DFT results

| formula | space group | case | method | remark | result |
|---|---|---|---|---|---|
| hexagonal Hf2Ru2AsP | P-6 | - | r2SCAN+rVV10 | doubtful: it includes the strain energy of another functional's geometry | formation energy from the elements -1.01 eV per atom |
| SnSb2S2Te2 | - | two-dimensional crystal | revPBE | doubtful: the gap is so narrow that the bands may be inverted | average electron effective mass 0.23 mₑ |